Calculated properties

According to RPA@r²SCAN, B2Al2NAs2P (P1) has an alloy formation enthalpy from the C2 parent compounds B2Al2NP3 and B2Al2NAs3 of -7.500 meV/atom.